Computed values

## L12 MnPt$_3$ (Pm-3m, No. 221)
GGA-PBE results
remark: doubtful
shear modulus (Hill average): 89.86 GPa
Young's modulus (Hill average): 237.0 GPa
elastic constant C11: 304.9 GPa
Poisson's ratio (Hill average): 0.319
longitudinal speed of sound in a polycrystal: 4.381 km/s
transverse speed of sound in a polycrystal: 2.261 km/s

## Li2TaNbO6 (P4/mmm)
GGA-PBE results
remark: without LO-TO splitting
top optical phonon: 885 cm⁻¹